Calculated properties

reaction SiCl(NH2)(g) + e⁻ → SiCl(g) + NH2⁻(g) by ωB97M-V//ωB97X-D3(BJ) (remark: not checked against measurements) → thermochemical threshold energy at 0 K 3.90 eV